First-principles data

* FeCoSn2 (#191): DFT (PBE) formation energy -0.1 eV/atom
* CrTaSe4 (Cmmm): DFT (PBEsol) formation energy -0.5 eV/atom
* Ag2P (P6/mmm): MACE-MPA-0 (machine-learned potential) formation energy 0.4 eV/atom
* MgY2NiAu (#65): DFT (PBEsol) formation energy -0.6 eV/atom
* HfSnO4 (Cmmm): DFT-LDA (remark: doubtful: it includes the strain energy of another functional's geometry) formation energy -3.0 eV/atom
* GeSi2C3 (#186): r2SCAN meta-GGA formation energy -0.1 eV/atom
* Zr2SeTe3 (#156): DFT (PBE) (remark: doubtful: it includes the strain energy of another functional's geometry) formation energy -0.9 eV/atom
* Pb2SSe (#123): r2SCAN meta-GGA formation energy -0.7 eV/atom